Computed values

When N on Si's site near the interface of pseudomorphic Si0.75Ge0.25 on Si(001) (Δz = 7.2 Å into Si from interface 1, site with coordination 4 (all Si)) is calculated with HSE06 (remark: one site in one model; this method missed its lab check; includes rebonding), the vertical level above valence band of Si0.75Ge0.25 (charge +1 to 0) is 0.48 eV, the relaxation energy after the vertical transition (charge +1 to 0) is 0.29 eV, the vertical level above valence band of Si0.75Ge0.25 (charge 0 to +1) is -0.24 eV, the relaxation energy after the vertical transition (charge 0 to +1) is 0.44 eV and the mass-weighted displacement ΔQ between the charge states (+1/0) is 5.3 amu^½ Å.
We ran HSE06 on Mg incorporated on the Al sublattice complexed with a Cu interstitial defect (Mg_Al–Cu_i) in corundum (Al2O3) (lowest-energy configuration for each charge state) (remark: not checked against measurements) and found that its transition level above valence band (+1/0) is 3.31 eV, its pressure coefficient of the transition level's height above the valence band (+1/0) is -1 meV/GPa and its pressure coefficient of the transition level's depth below the conduction band (+1/0) is 52 meV/GPa.
We ran rev-vdW-DF2//r²SCAN+rVV10 on the etch step (*Si)3Si(OH) + HCl(g) → (*Si)2SiCl(OH) + *SiH (HCl breaking the Si-Si back bond) on OH-Si(111) (every atop Si site bearing one OH) (in-plane cell area of 1.15 nm²) (remark: not checked against measurements) and found that its reaction energy (from the separated reactants to the product) is -0.15 eV and its reaction energy (from the separated reactants to the product, at the best site found) is -0.37 eV.
When the oxidation of Si(OH)F2-CH3 (a cluster model of low-k organosilicate glass, OSG) at the Si-C bond by H2O2 in the presence of F⁻ in water (stepwise oxidation by 1 molar preassociated etchant with 3 added explicit waters) is calculated with LC-ωPBE-D3(BJ)/SMD//B3LYP-D4 (remark: this method missed its lab check), the Gibbs energy barrier at 25 °C (largest rise from the reactants or any minimum reached first) is 152.5 kJ/mol and the log10 of the Eyring rate per bond in s⁻¹ (25 °C, 1 mol/L of preassociated etchant) is -13.9.
When hexagonal 2H-MoS2 (P63/mmc) with S sites 1% occupied by Se (3.7×10²⁰ dopants/cm³) (bulk layered structure, periodically repeated neutral impurities, r2SCAN+rVV10 lattice of the pure host, spin-orbit coupling not included) is calculated with r²SCAN on r²SCAN+rVV10 geometries (remark: not checked against measurements), the shift of the valence band edge on doping (aligned at the host's cores) is -0.001 eV, the spectral weight kept by the valence band edge is 100 %, the share of the valence band edge on Se is 0.3 %, the shift of the conduction band edge on doping (aligned at the host's cores) is -0.005 eV, the spectral weight kept by the conduction band edge is 100 % and the share of the conduction band edge on Se is 0.4 %.
When the recoil ejection of Si(OH)2 from the surface of rearranged form of amorphous SiO2 with OH, then modified (added HF: 0.7 per nm²) (kick along the outward normal to the group Si(OH)2 as a whole, which has 2 Si-O bonds to the surface and whose Si lies 2.52 Å below the highest atom, 1.45 nm² cell at 0 K, one trajectory after a recoil of 16.64 eV, the departing fragment being the kicked atoms with any ligands that hung on them, less any that have broken away) is calculated with r²SCAN molecular dynamics (remark: a learned potential made the glass), the rise of the departing fragment (at 7.54 fs) is 0.53 Å, the rise of the departing fragment (at 15.09 fs) is 1.00 Å, the rise of the departing fragment (at 24.29 fs) is 1.51 Å, the rise of the departing fragment (at 36.28 fs) is 2.04 Å, the rise of the departing fragment (at 48.28 fs) is 2.51 Å and the rise of the departing fragment (at 63.28 fs) is 3.01 Å.
When an O atom (neighbours Zn at 1.97 Å (which has 4 O), Zn at 1.98 Å (4 O), In at 2.06 Å (4 O), In at 2.35 Å (6 O)) in amorphous indium-zinc oxide (2:1 In:Zn) (quenched sample no. 5, free of defects) is calculated with r²SCAN ΔSCF (remark: not checked against measurements; a learned potential made the glass), the core-level O 1s binding-energy shift (relative to its element's mean in the defect-free film) is 0.28 eV.
We ran PBE0-D3(BJ)/SMD//B3LYP-D4 with 12 explicit outer waters on the formation of [Hf(C2H3O2)2(OH)4]²⁻ from [Hf(C2H3O2)(OH)5]²⁻ and C2H4O2 in aqueous solution with release of H2O (ligand, in any protonation state: acetate) (remark: not checked against measurements, and ωB97M-V/SMD's mean absolute error on binding constants is 2.5 log units) and found that its log10 of the equilibrium constant at 25 °C is 4.1.
When the gas-phase silylation SiF4 + Si2Cl6 → SiCl3SiF3 + SiCl3F is calculated with ωB97M-V//ωB97X-D3(BJ) (remark: not checked against measurements), the reaction enthalpy at 298 K is 20.9 kJ/mol, the Gibbs energy of reaction at 100 °C and 1 bar is 12.0 kJ/mol, the Gibbs energy of reaction at 200 °C and 1 bar is 9.4 kJ/mol, the Gibbs energy of reaction at 300 °C and 1 bar is 6.6 kJ/mol and the Gibbs energy of reaction at 400 °C and 1 bar is 3.8 kJ/mol.
When Cl on C's site next to vanadium (V, which isn't a vacancy) on Si's site in 4H-SiC (space group P63mc) (4H polytype, charge +3, spin 1/2, on the quasi-cubic site of C and the quasi-cubic site of Si, about Cs symmetry, nucleus: Si with 4 C at 1.85 to 1.94 Å and 1 V at 2.62 Å, 2.62 Å from the atom with the most spin, mean of 2 alike) is calculated with PBEsol on HSE06 geometries, the net spin on the atom (in its Voronoi cell) is 0.019 electrons.
When WF6 adsorbed on β-Si3N4(0001) with 6.0 Cl and 6.0 NH per nm² (coverage 0.67 per nm², intact) is calculated with r²SCAN+rVV10 (remark: at best metastable, as a reacted form is lower in r2SCAN+rVV10), the shortest nonbonded distance from adsorbate W to surface Cl is 4.05 Å and the largest change in W-F bond length on adsorption is 0.005 Å.
When a Zn atom (neighbours O at 1.89, 1.99 and 2.05 Å; H at 1.64 Å; nearest metal In at 3.00 Å; 1.64 Å from the defect) at an O vacancy holding two H (charge 0; as two H on metals; the missing O was bonded to 3 In and 1 Zn; nearest metals In at 2.2 Å, Zn at 2.2 Å, In at 2.3 Å, In at 2.5 Å and Ga at 3.2 Å) in amorphous indium gallium zinc oxide with an atomic ratio of In:Ga:Zn = 4:1:1 is calculated with r²SCAN ΔSCF (remark: not checked against measurements; a learned potential made the glass), the core-level Zn 2p binding-energy shift (relative to its element's mean in the defect-free film) is -0.35 eV.
We ran HSE06 on r²SCAN geometries on an O atom (bonded to 4 In; 2.84 Å from the defect) at an O vacancy (charge +2; the missing O was bonded to 3 In and 1 Ga; nearest metals Ga at 2.0 Å, In at 2.3 Å, In at 2.7 Å, In at 2.8 Å and In at 3.1 Å) in amorphous In-Ga oxide (In:Ga = 3:1) (remark: such values missed their lab check; a learned potential made the glass) and found that its quadrupole coupling C_Q of ¹⁷O is 3.03 MHz.
When diffusion of interstitial C in TaB2 (space group #191) (along [001], the slowest diffusion direction) is calculated with r²SCAN+rVV10 + harmonic transition-state theory on rescaled r²SCAN geometries and vibrations (remark: not checked against measurements; the real crystal is probably full of vacancies, unlike this ideal one; most of the impurity would be trapped at vacancies, so a measured diffusivity would be lower), the log10 of the diffusivity in m²/s (100 °C) is -17.2, the log10 of the diffusivity in m²/s (400 °C) is -12.2, the log10 of the diffusivity in m²/s (800 °C) is -10.0, the activation energy of diffusion (Arrhenius slope at 400 °C) is 0.81 eV and the log10 of the diffusion prefactor D0 in m²/s (400 °C) is -6.1.
When F incorporated on the O sublattice complexed with Sn incorporated on the Hf sublattice (F_O–Sn_Hf) in m-HfO2 (charge 0, spin 1/2, on the O site with 3 Hf at a mean 2.08 Å, about C1 symmetry, nucleus: Hf with 7 O at 2.01 to 2.29 Å, 3.84 Å from the atom with the most spin) is calculated with DD-PBE0 on HSE06 geometries (remark: this charge is never the stable one), the net spin on the atom (in its Voronoi cell) is 0.006 electrons.
When solid Tl(acac) (molecular crystal, space group Iba2, 4 formula units per primitive cell) is calculated with rev-vdW-DF2 (remark: this method missed its lab check on differences between like compounds), the change in zero-point energy on sublimation is -2.9 kJ/mol.
We ran HSE06+D3(BJ)//r²SCAN+rVV10 on an individual Al adatom on a bare (-111)-oriented monoclinic ZrO2 substrate (remark: the same calculation in r2SCAN+rVV10 missed its lab check on metal adatoms) and found that its adsorption energy from the free atom (negative if bound) is -2.607 eV.
When an O atom (neighbours Zn at 2.07 Å (which has 3 O), Zn at 2.11 Å (5 O), Zn at 2.11 Å (4 O), Zn at 2.14 Å (4 O), In at 2.24 Å (6 O); 2.58 Å from the defect) at an O vacancy (charge 0; the missing O was bonded to 4 Zn; nearest metals Zn at 1.7 Å, Zn at 1.7 Å, Zn at 1.8 Å, Zn at 2.4 Å and Zn at 3.2 Å) in amorphous In-Zn oxide (In:Zn = 1:5) is calculated with LAK ΔSCF on r²SCAN geometries (remark: not checked against measurements; a learned potential made the glass), the core-level O 1s binding-energy shift (relative to its element's mean in the defect-free film) is -0.19 eV.
When the reaction Al(Me-amd)Cl2* → AlCl2* + Me-amd* on Al/Cu-terminated η2-CuAl(001) (axes b < c < a) (Me-amd: N,N'-dimethylacetamidinate) is calculated with RPBE//rev-vdW-DF2, the activation barrier from the adsorbed reactant is 0.27 eV and the energy of the transition state relative to the gas-phase reactant is -0.32 eV.
We ran LAK ΔSCF on r²SCAN geometries on an O atom (neighbours In at 2.07 Å (which has 6 O), In at 2.16 Å (6 O), In at 2.19 Å (5 O), In at 2.21 Å (5 O)) in amorphous indium-gallium oxide (1:1 In:Ga) (quenched sample no. 7, free of defects) (remark: not checked against measurements; a learned potential made the glass) and found that its core-level O 1s binding-energy shift (relative to its element's mean in the defect-free film) is 0.17 eV.
When Al incorporated on the Hf sublattice complexed with N incorporated on the O sublattice (Al_Hf–N_O) in HfZrO4 (space group #7) (polar orthorhombic phase, Hf and Zr in alternate (001) planes, charge +3, spin 1/2, on the O site with 2 Hf and 1 Zr at a mean 2.11 Å, about C1 symmetry, nucleus: Al with 4 O at 1.79 to 1.89 Å, 1 N at 1.94 Å, 1 Hf at 2.91 Å and 1 Zr at 2.93 Å, part of the defect, 1.94 Å from the atom with the most spin) is calculated with r²SCAN on HSE06 geometries (remark: the isotropic part lacks core polarization), the isotropic ²⁷Al hyperfine coupling a is 31.0 MHz and the axial ²⁷Al hyperfine coupling b (A∥ = a + 2b) is 4.90 MHz.
We ran HSE06 (relaxed in HSE06) on an interstitially incorporated O2 molecule in amorphous gallium-zinc oxide (Ga:Zn molar ratio of 5:1) (next to a void, where at charge 0 it settles as molecular O2 in the triplet state, both O atoms lacking bonds to metal cations) (remark: a learned potential made the glass; not checked against measurements, and a related check on crystals missed; one site in one model) and found that its transition level below conduction band (0/-2) is 0.93 eV, its transition level below conduction band (0/-1) is 0.93 eV and its transition level below conduction band (-1/-2) is 0.92 eV.
We ran rev-vdW-DF2 with spin-orbit coupling on a two-layer HfSSe on SnS2 heterostructure in the AbC BaC stacking, with Se-Hf-S sequence from the bottom in the top layer (stacking written from the bottom layer up, anion sites capitalized, lattice mismatch fully accommodated by strain) (remark: not checked against measurements) and found that its valence band maximum relative to the vacuum above (at Γ) is -5.793 eV, its share of the valence band maximum on layer 1 from the bottom is 0.00 %, its share of the valence band maximum on layer 2 from the bottom is 100 %, its conduction band minimum relative to the vacuum above (at M) is -5.478 eV, its share of the conduction band minimum on layer 1 from the bottom is 97 % and its share of the conduction band minimum on layer 2 from the bottom is 3 %.
When the reaction Ru(C6H6)(chd)* → Ru(cyclo[CCHCHCHCHCH])(chd)* + H* on Ru(0001) precovered with 7.5 CO per nm² (1.59 nm² cell, chd: 1,3-cyclohexadiene) is calculated with r²SCAN+rVV10//rev-vdW-DF2 (remark: the same calculation in rev-vdW-DF2 missed its lab check on clean surfaces' barriers), the activation barrier from the adsorbed reactant is 1.15 eV.